DFT results

GaAs (F-43m) at 6.25% Hf occupancy of the Ga site (1.4×10²¹ Hf atoms per cm³), periodic array of neutral dopants, at the undoped r2SCAN lattice, site symmetry -43m by r2SCAN (remark: not checked against measurements) => mean nearest-neighbor distance of Hf 2.565 Å, displacement of Hf from the lattice site 0.00 Å, magnetic moment per dopant 0.91 μB, mean nearest-neighbor distance of the replaced atom in the undoped host 2.454 Å